1. AlH3Cl surface species on an Al3Ti(110) slab with aluminum termination: rev-vdW-DF2 (remark: some starts fell apart, so it may be short-lived) shortest bond from adsorbate Al to surface Al 2.58 Å, shortest bond from adsorbate Al to surface Ti 2.72 Å, shortest bond from adsorbate H to surface Al 1.76 Å, shortest bond from adsorbate H to surface Ti 1.86 Å, Al-Cl bond length within the adsorbate 2.14 Å, longest Al-H bond length within the adsorbate 1.95 Å
2. Al(CH3)2Cl on Al-terminated θ-CuAl2(001) with 10.9 preadsorbed N atoms per nm², 1.46 nm² cell: rev-vdW-DF2 (remark: the surface itself rearranges; may include a further rebuilding of the surface) shortest bond from adsorbate Al to surface Al 3.04 Å, shortest bond from adsorbate Cl to surface Al 2.34 Å, Al-C bond length within the adsorbate 1.97 Å, Al-Cl bond length within the adsorbate 2.33 Å
3. Al(acac)Cl adsorbed on Al-terminated RuAl(100), acac: acetylacetonate: rev-vdW-DF2 shortest bond from adsorbate Al to surface Al 2.58 Å, shortest bond from adsorbate Al to surface Ru 2.62 Å, shortest bond from adsorbate O to surface Al 1.86 Å, shortest bond from adsorbate C to surface Al 2.20 Å, longest C-C bond length within the adsorbate 1.52 Å, longest Al-O bond length within the adsorbate 1.86 Å
4. Al/Sc-terminated Al3Sc(111) with adsorbed Al(C2H5)I2: rev-vdW-DF2 (remark: some starts fell apart, so it may be short-lived) shortest bond from adsorbate Al to surface Al 2.62 Å, shortest bond from adsorbate Al to surface Sc 3.18 Å, shortest bond from adsorbate I to surface Sc 3.02 Å, shortest bond from adsorbate I to surface Al 3.24 Å, Al-C bond length within the adsorbate 1.99 Å, C-C bond length within the adsorbate 1.53 Å